DFT-HSE06 gives Ni_{Hf} in monoclinic hafnium oxide (charge -1, spin 1/2, about C1 symmetry, nucleus: Ni with 6 O at 1.86 to 2.22 Å, part of the defect and with the most spin) (remark: not checked against measurements; the ground state is unsure) a ⁶¹Ni quadrupole coupling constant of -38.1 MHz and a η_Q of 0.14. LAK on r²SCAN geometries gives an O atom (neighbours Ga at 1.82 Å (which has 3 O), Ga at 1.87 Å (4 O), Zn at 1.93 Å (4 O); 2.93 Å from the defect) at an O vacancy (charge +1; the missing O was bonded to 2 In and 1 Ga; nearest metals In at 2.4 Å, In at 2.5 Å, Ga at 3.1 Å, Ga at 3.1 Å and In at 3.5 Å) in InGaZnO4 in a low-density amorphous state at 5.24 g/cm³ (remark: a learned potential made the glass; this form is never the stable one in HSE06) a local s spin magnetization inside the PAW sphere of 0.005 electrons and an on-site p spin magnetisation within the PAW radius of 0.059 electrons. ωB97X-D3(BJ) predicts that gaseous P(vinyl)2⁺ (singlet, cation of: divinylphosphorus) has a charge on the P atom from Hirshfeld population analysis (HPA) of 0.44 e and a Hirshfeld charge on each vinyl ligand of 0.28 e. r²SCAN+rVV10 predicts that the band of the bend of OH bonded to two Al (the 4th highest in wavenumber of 5 such; one mode per cell) at the reacting site after the step O-H* + MoCl5 → O-MoCl4* + HCl on hydroxyl-terminated α-Al2O3(0001) (15.3 μ-OH/nm²) (1.4 nm² supercell) (remark: not checked against measurements; the product may have lower forms) has an infrared intensity per cell for polarization perpendicular to the surface of 37 km/mol. HSE06 (partly with r²SCAN force constants) + T-matrix and Boltzmann transport gives N on C's site in 3C-SiC (space group F-43m) (charge +1, no free-carrier scattering, 1e20 defects/cm³) (remark: the same calculation in r2SCAN missed its lab check on dopants that give free carriers; the defect's scattering is probably a little low; the change in the bonds probably reaches beyond the atoms calculated) a mean phonon-defect scattering rate τ⁻¹ at 2 THz from the force-constant perturbation V_K alone of 0.0012 ns⁻¹, a mean phonon-defect scattering rate τ⁻¹ at 3 THz from the force-constant perturbation V_K alone of 0.0075 ns⁻¹, a mean phonon-defect scattering rate τ⁻¹ at 4 THz from the force-constant perturbation V_K alone of 0.032 ns⁻¹, a mean phonon-defect scattering rate τ⁻¹ at 6 THz from the force-constant perturbation V_K alone of 0.28 ns⁻¹, a mean phonon-defect scattering rate τ⁻¹ at 8 THz from the force-constant perturbation V_K alone of 1.5 ns⁻¹ and a mean phonon-defect scattering rate τ⁻¹ at 12 THz from the force-constant perturbation V_K alone of 9.8 ns⁻¹. r²SCAN+rVV10 gives CH4(ads) on clean Cu(100) (molecularly adsorbed at 0.99 per nm²) an adsorbate charge state from Bader charge analysis (net charge, electron gain negative) of -0.02 e and an adsorption-induced work function change of -0.14 eV. DFT-r2SCAN predicts that F_{N} in zinc-blende boron nitride has a no. of unpaired e⁻ (charge +2) of 0.0, a no. of unpaired e⁻ (charge +1) of 1, a no. of unpaired e⁻ (charge 0) of 0.0 and a local magnetic moment on the F atom in charge state +1, within its PAW sphere of 0.02 μB. optB88-vdW//r²SCAN+rVV10 predicts that SiH2I2 adsorbed on a full inhibitor layer of butanethiol (bound by BuSH → C4H9* + S* + ½ H2; 2.7 per nm²) on W (110), bare (1.48 nm² surface unit cell) (remark: not checked against measurements) has a molecular adsorption energy (negative if bound) of -0.72 eV. DFT-HSE06 predicts that a Ge dangling bond (backed by two Ge and one Si) near the interface of SiO2 on relaxed Si0.25Ge0.75(001) (0.5 Å into the Si0.25Ge0.75 from interface 2, Fermi level at the VBM of Si0.25Ge0.75, against H2 molecules) (remark: one site in one model; not checked against measurements) has an E_f from the H-passivated site, q = +1 of 1.32 eV, an E_f from the H-passivated site, q = 0 of 0.91 eV and an E_f from the H-passivated site, q = -1 of 1.25 eV. DFT-HSE06 predicts that H_{i}–V_{Mg} in periclase (magnesium oxide) (lowest formation energy configuration for each q) (remark: the supercell may bias an open shell's anisotropy; not checked against measurements) has a minimum dE_f/dε over defect orientations for biaxial tensile strain in the (001) plane, q = +1, E_F at the VBM of -77 meV/%, a maximum dE_f/dε over defect orientations for biaxial tensile strain in the (001) plane, q = +1, E_F at the VBM of -22 meV/%, a dE_f/dε for uniaxial stress ∥ [110] (ε > 0 in tension, q = +1, E_F = E_VBM, min. over orientations) of -37 meV/% and a maximum strain derivative of the defect formation energy over orientations, uniaxial tension along [110], charge state +1, Fermi level at the VBM of -5 meV/%. harmonic transition-state theory on rev-vdW-DF2 gives the reaction Al(acac)* → Al* + acac* on Al/Rh-terminated RhAl(110) (acac: acetylacetonate) (remark: this method missed its lab check on barriers; the saddle has no imaginary mode on a rigid slab; the barrier may be too low, as DFT didn't follow the whole path; DFT didn't follow the whole path) a log₁₀ of the forward rate constant k_f (s⁻¹) at 200 °C of -11.6, a log₁₀ of the forward rate constant k_f (s⁻¹) at 300 °C of -7.6, a log₁₀ of the forward rate constant k_f (s⁻¹) at 400 °C of -4.8 and a log10 of the reverse rate coefficient in s⁻¹ per surface site at 300 °C, for unit coverages of the reacting species of 6.3. scalar-relativistic PBE0 gives a pair of neutral Ga and Te atoms in vacuum (lowest potential curve found, separated-atom asymptote set to zero) (remark: not checked against measurements) a pair interaction energy at an interatomic distance of 1.4 Å of 28.82 eV, a pair interaction energy at an interatomic distance of 1.5 Å of 18.05 eV, a pair interaction energy at an interatomic distance of 1.6 Å of 10.77 eV, a pair interaction energy at an interatomic distance of 1.8 Å of 2.491 eV, a pair interaction energy at an interatomic distance of 2 Å of -1.145 eV and a pair interaction energy at an interatomic distance of 2.2 Å of -2.518 eV. transition-state theory on ωB97M(2)//PBE0-D3(BJ) predicts that the gas-phase reaction GaCp3 + H2O → GaCp2(OH) + CpH (remark: not checked against measurements; the barrier from the reactants' complex may be much higher) has a log10 of the pseudo-first-order rate constant in s⁻¹ at 100 Pa of co-reactant and 200 °C of 0.0, a log10 of the pseudo-first-order rate constant in s⁻¹ at 100 Pa of co-reactant and 300 °C of 0.4 and a log10 of the pseudo-first-order rate constant in s⁻¹ at 100 Pa of co-reactant and 400 °C of 0.6. LC-ωPBE-D3(BJ)/SMD//B3LYP-D4 predicts that the conversion of HF and SiH(GeH3)(SiH3)2 to SiHF(GeH3)(SiH3) and SiH4 in an aqueous medium (undissociated solutes at 1 mol L⁻¹ in pure water, no explicit solvent molecules) (remark: checked against only a few measurements; the continuum hydrates HF too weakly) has a ΔG_rxn at 25 °C of -78.1 kJ/mol. r²SCAN + T-matrix and Boltzmann transport predicts that H_{i} in w-aluminum nitride (defect charge -1, conc. 1E20 cm-3, w/o free-carrier scattering, directional avg.) (remark: this method missed its lab check on dopants that give free carriers; the defect's scattering is probably a little low) has a 300 K lattice thermal conductivity with phonon MFPs boundary-limited to 20 nm of 33.2 W m⁻¹ K⁻¹, a 300 K lattice thermal conductivity with phonon MFPs boundary-limited to 100 nm of 83.0 W m⁻¹ K⁻¹ and a 300 K lattice thermal conductivity with phonon MFPs boundary-limited to 1000 nm of 170 W m⁻¹ K⁻¹. ωB97M-V//ωB97X-D3(BJ) gives the NiCl + O channel of gas-phase NiOCl dissociation (remark: not checked against measurements; unsure, as CCSD(T) disagrees; an electronic state is unsure) a bond dissociation energy at 0 K of 3.23 eV. DFT-r2SCAN gives ZrO2, polar orthorhombic phase (Pca21) (on a (001) polar-phase template at -1% epitaxial strain, each phase in its own minimum-energy orientation) (remark: not checked against measurements) an energy relative to the polar orthorhombic Pca2_1 film of 0.0 meV per formula unit. LAK on r²SCAN geometries gives a Zn atom (bonded to 4 O; 2.37 Å from the defect) at an O vacancy holding two H (charge +2; as one H on metal and a hydroxyl; the missing O was bonded to 1 In, 1 Ga and 2 Zn; nearest metals Zn at 1.7 Å, Ga at 2.0 Å, Zn at 2.1 Å, In at 3.0 Å and Ga at 3.4 Å) in amorphous InGaZnO_x (In/Ga/Zn molar ratio 3/1/2) (remark: such values missed their lab check; a learned potential made the glass; includes a lasting rearrangement of the glass) a C_Q(⁶⁷Zn) of -22.6 MHz. DFT-PBEsol predicts that a single Au adatom on a free monolayer of MoS2, with one top S in 16 missing (no reaction with the surface) (remark: the same calculation in r2SCAN+rVV10 missed its lab check) has a single-atom adsorption strength relative to the gas-phase atom (higher = more strongly bound) of 3.22 eV. LAK + Boltzmann transport with a constant mean free path gives filled skutterudite SrRu4Sb12 (at the r2SCAN equilibrium geometry) (remark: not checked against measurements) a three-axis-averaged transverse orbital Δρ/ρ(0) at Bℓ = 100 T nm (ℓ the mean free path) of 3.4 %, a three-axis-averaged transverse orbital Δρ/ρ(0) at Bℓ = 1000 T nm (ℓ the mean free path) of 73 %, an orbital magnetoresistance with field parallel to current (average of three axes, B times mean free path = 100 T nm) of 1.4 % and an orbital magnetoresistance with field parallel to current (average of three axes, B times mean free path = 1000 T nm) of 18 %. r²SCAN + transition-state theory predicts that V_O in amorphous Ga-Zn-O (Ga:Zn = 1:1 at. ratio) (model 8 (162 atoms/cell)) (remark: a learned potential made the glass; not checked against measurements) has a common logarithm of the defect's effective diffusion coefficient in cm² s⁻¹, 100 °C, E_F = E_C, trapping at charge 0 included of -29.6, a common logarithm of the defect's effective diffusion coefficient in cm² s⁻¹, 200 °C, E_F = E_C, trapping at charge 0 included of -23.2, a common logarithm of the defect's effective diffusion coefficient in cm² s⁻¹, 300 °C, E_F = E_C, trapping at charge 0 included of -19.1 and a common logarithm of the defect's effective diffusion coefficient in cm² s⁻¹, 400 °C, E_F = E_C, trapping at charge 0 included of -16.2. DFT-PBEsol gives w-Al0.67Sc0.33N:Gd with Gd at 12.5% of cation sites (fully relaxed, single Al26Sc16Gd6N48 SQS) a static dielectric constant in the c-plane, strain-clamped of 11.16 and a static dielectric constant along c at fixed strain of 16.03. harmonic transition-state theory on optB88-vdW//rev-vdW-DF2 gives the elementary step *MoO((CH3)3CN) → *MoO + *(CH3)3CN on the (111) surface of molybdenum (remark: the same calculation in rev-vdW-DF2 missed its lab check on barriers) a log₁₀ of the forward rate constant k_f (s⁻¹) at 200 °C of 0.3, a log₁₀ of the forward rate constant k_f (s⁻¹) at 300 °C of 2.5, a log₁₀ of the forward rate constant k_f (s⁻¹) at 400 °C of 4.0 and a log10 of the reverse rate coefficient in s⁻¹ per surface site at 300 °C, for unit coverages of the reacting species of 8.3. DFT-PBEsol predicts that perovskite SrHfO3 with 4 Sr replaced by Ca in a supercell of 8 formula units (single quasi-random supercell, zero stress) (remark: not checked against measurements; the perovskite cell's tilts and polarity may come from its cation order) has a total energy relative to the perovskite end members (0.5 SrHfO3 + 0.5 CaHfO3) of 51.6 meV per formula unit. r²SCAN+SOC + Boltzmann transport predicts that Li2RhAl (space group F-43m) (remark: the same calculation in r2SCAN missed its lab check) has an electron mean free path λ at 295 K, from the ρλ product and the phonon-limited resistivity of 12.8 nm and a current-weighted electron mean free path at 295 K of 13.3 nm. PBE0-D3(BJ)//ωB97X-D3(BJ) gives the gas-phase dissociative electron attachment e⁻ + In(NMe2) → In + NMe2⁻ (remark: not checked against measurements) a thermodynamic threshold (T = 0 K) of 1.96 eV. DFT-r2SCAN predicts that Fe on Si's site in alpha-quartz SiO2 (space group P3221) (net spin 4 μB at charge 0 and 5 μB at charge -1, in a metastable form at charge -1) has a configuration-coordinate difference ΔQ between the q = 0 and q = -1 equilibrium geometries of 2.81 amu^½ Å and a largest shift in atomic position between the relaxed 0 and -1 charge states of 0.28 Å. RPBE//r²SCAN+rVV10 gives the etch step (*N)2Si(OH)2 + H2O(g) → (*N)Si(OH)3 + *NH (H2O breaking the Si-N back bond; once the site has reacted with 1 H2O; the site also has a dative bond to *NH2) on β-Si3N4(0001) surface with 6.0 NH2 and 6.0 NH groups per nm² (surface unit cell of 1.50 nm²) (remark: r2SCAN+rVV10 missed its lab check on barriers; a higher saddle may lie on the way; a lower path may exist; other bonds change too) an activation energy of the reverse reaction of 2.46 eV. RPBE on r²SCAN+rVV10 geometries predicts that one vanadium atom on an unsupported, defect-free monolayer of 1T-SnS2 (remark: not checked against measurements; assumes that the spin changes freely) has a barrier to cross the sheet from its landing position of 2.06 eV and a penetration barrier through the sheet from the most stable site of 3.95 eV. transition-state theory on optB88-vdW//r²SCAN+rVV10 gives tetraisopropoxohafnium adsorbed on a-MoO3 surface (4.1 OH nm⁻²) representing the native oxide of molybdenum (1.46 nm² surface unit cell) (remark: not checked against measurements; includes a rearrangement of the surface; one patch of a glass that a learned potential made) an Arrhenius E_a for molecular desorption at 250 °C of 2.11 eV, a log10(k_des/s⁻¹) for molecular desorption at 150 °C of -3.4, a log10(k_des/s⁻¹) for molecular desorption at 250 °C of 1.4, a log10(k_des/s⁻¹) for molecular desorption at 350 °C of 4.6 and a log10(k_des/s⁻¹) for molecular desorption at 450 °C of 7.0. transition-state theory on rev-vdW-DF2//r²SCAN+rVV10 gives the reaction [C2H3O2]* + Hf(NMe2)4 → NMe2* + [C2H3O2]Hf(NMe2)3* (Hf(NMe2)4 = tetrakis(dimethylamido)hafnium) at a full inhibitor layer of acetic acid (bound by AcOH → C2H3O2* + ½ H2; 5.6 per nm²) on clean TiN(100) (1.78 nm² slab cell, gas phase at 10 Pa) (remark: not checked against measurements; from a constrained structure, not a true saddle; its electronic state is in doubt; the final products' energy is unknown; with estimated vibrations) a log10 of the net rate per site in s⁻¹ at 150 °C, ignoring competing reactions of -44.8, a log10 of the net rate per site in s⁻¹ at 250 °C, ignoring competing reactions of -37.7 and a log10 of the net rate per site in s⁻¹ at 350 °C, ignoring competing reactions of -32.8. HSE06-D3//r²SCAN+rVV10 gives AlCl3 adsorbed on GaN(0001) with 3/4 ML Cl (three Cl per four top Ga atoms) (molecularly adsorbed at 0.95 per nm²) (remark: not checked against measurements; the slab has an unscreened polarization field; counts from the monomer, though the vapour can be largely dimers) an adsorption energy (negative if bound) of -0.70 eV.